DFT results

With PBE0-D3(BJ)/SMD//B3LYP-D4 with no outer waters, we obtain for the reaction [TiF₃(OH)(H₂O)₂] (distorted octahedral, S = 0) → [TiF₃(OH)(H₂O)] (trigonal bipyramidal, S = 0) in water (balanced by liquid water) (remark: not checked against measurements) a change in standard Gibbs free energy at 25 °C of 8.1 kJ/mol.
Calculations on the aqueous conversion of [Ag(C6H5N3)(H2O)3]⁺ (roughly tetrahedral, singlet, ligand bound by 1 ring N, protonated at ring N) to [Ag(C6H5N3)(H2O)2]⁺ (T-shaped, singlet, ligand bound by 1 ring N, protonated at ring N) (balanced by liquid water; ligand, in any protonation state: benzotriazole) with ωB97M-V/SMD//B3LYP-D4 with no outer waters (remark: not checked against measurements; a structure keeps a stray imaginary mode) yield a change in standard Gibbs free energy at 25 °C of -19.9 kJ/mol.
With ωB97M-V/SMD//B3LYP-D4 with no outer waters, we obtain for the aqueous conversion of [Pb(NH2OH)(H2O)5]²⁺ (distorted pentagonal pyramidal, singlet, ligand bound by 1 O on N, protonated at amine N) to [Pb(NH2OH)(H2O)3]²⁺ (seesaw, singlet, ligand bound by 1 O on N, protonated at amine N) (balanced by liquid water; ligand, in any protonation state: hydroxylamine) (remark: not checked against measurements) a change in standard Gibbs free energy at 25 °C of -10.9 kJ/mol.
With PBE0-D3(BJ)/SMD//B3LYP-D4 with no outer waters, we obtain for the aqueous conversion of [MoOF3(H2O)2] (distorted octahedral, doublet) to [MoOF3(H2O)] (square pyramidal, doublet) (balanced by liquid water) (remark: not checked against measurements) a change in standard Gibbs free energy at 25 °C of 6.1 kJ/mol.